Calculated properties

| crystal | space group | system | lab value | method | remark | result |
|---|---|---|---|---|---|---|
| Rb<sub>2</sub>AgH<sub>3</sub> | No. 14 | - | - | r²SCAN | - | enthalpy of formation -0.2 eV per atom |
| BaAg<sub>2</sub>CuV<sub>2</sub>O<sub>8</sub> | No. 2 | - | - | r²SCAN | - | enthalpy of formation -2.0 eV per atom |
| Sc<sub>2</sub>IrPt | No. 225 | - | - | PBE | - | enthalpy of formation -1.1 eV per atom |
| VSiO<sub>4</sub> | No. 109 | - | - | r²SCAN+U | the magnetic order is undecided | net spin moment 0.2 Bohr magnetons per atom |
| WReC | P63/mmc | - | - | r²SCAN | - | mass density 17.53 g/cc; decomposition energy ΔE<sub>d</sub> (compound minus competing phases) 281 meV/atom; cohesive energy 7.55 eV per atom; N(E<sub>F</sub>) 0.42 per eV per atom |
| ordered Cs<sub>0.2</sub>Rb<sub>0.6</sub>Na<sub>0.2</sub>Au | No. 99 | - | - | r²SCAN | - | mean atomic volume 32 Å³ per atom |
| La2IrO6 | P21/c | - | - | r²SCAN | - | maximum atomic magnetic moment μ<sub>max</sub> 1.11 μ_B; spontaneous magnetization 0.00 T; E(lowest non-FM order) − E(FM) -20.7 meV per magnetic atom |
| HoVRu<sub>4</sub>Ge<sub>2</sub> | No. 141 | no spin | - | PBE | - | incompressibility 199 GPa |
| tetragonal Ruddlesden–Popper Ca<sub>3</sub>Mn<sub>2</sub>O<sub>7</sub> | - | - | - | r²SCAN+U | - | enthalpy of formation -2.7 eV per atom |
| Ag<sub>2</sub>InBSe<sub>4</sub> | No. 82 | - | - | r²SCANh | - | calculated E<sub>g</sub> 1.6 eV |
| NaMgZr<sub>2</sub>F<sub>11</sub> | No. 8 | - | - | r²SCAN | - | calculated lowest direct bandgap 7.10 eV |
| FeB<sub>2</sub>O<sub>4</sub> | No. 122 | - | - | r²SCAN+U | the magnetic order is undecided | net spin moment 0.2 Bohr magnetons per atom |
| wurtzite MnO | - | - | MnO (Fm-3m): ordered moment 5 μB (for Mn, neutron diffraction) | PBE+U | - | maximum atomic magnetic moment μ<sub>max</sub> 4.06 μ_B; spontaneous magnetization 0.00 T; E(lowest non-FM order) − E(FM) -114 meV per magnetic atom |
| BiCuSBr2 | Cmcm | - | - | HSE06 | - | calculated E<sub>g</sub> 1.2 eV |
| AuF<sub>3</sub> | No. 178 | - | - | r²SCAN+rVV10 | - | G-modulus 12 GPa; tensile modulus 32 GPa |
| Li3AgTe4F20 | I-4 | - | - | DD-r²SCANH with spin-orbit coupling | - | E<sub>g</sub>^dir − E<sub>g</sub> (DD-r2SCANH) 0.00 eV |
| Na2S | Pnma | - | - | r²SCAN, on the structure from r²SCAN | - | ion-clamped dielectric constant from the r2SCAN meta-GGA 3.53 |
| RhO(OH) | No. 31 | - | - | PBEsol | - | mass density 6.98 g/cc |
| LiAgIn<sub>2</sub>Te<sub>4</sub> | No. 17 | - | - | r²SCAN | - | mass density 5.26 g/cc; decomposition energy ΔE<sub>d</sub> (compound minus competing phases) 0 meV/atom; cohesive energy 2.87 eV per atom |
| rhombohedral NaAsF<sub>6</sub> | - | compare: elements | - | LDA | - | volume in the local-density approximation 12.29 Å³ per atom; energy of formation ΔE<sub>f</sub> (DFT-LDA) -2.579 eV per atom |
| Tc2OBr4Cl2 | C2/m | - | - | r²SCAN+rVV10 | - | maximum atomic magnetic moment μ<sub>max</sub> 1.28 μ_B; spontaneous magnetization 0.00 T; E(lowest non-FM order) − E(FM) -134 meV per magnetic atom |
| NaFeF<sub>4</sub> | No. 36 | - | - | r²SCAN | - | net spin moment 0.0 Bohr magnetons per atom |
| Tb<sub>2</sub>PdTl | No. 225 | - | - | PBE | - | mass density 10.48 g/cc; decomposition energy ΔE<sub>d</sub> (compound minus competing phases) 100 meV/atom; N(E<sub>F</sub>) 0.88 per eV per atom |
| La(CO<sub>3</sub>)(OH) | No. 44 | - | - | r²SCAN+rVV10 | - | mean atomic volume 12 Å³ per atom |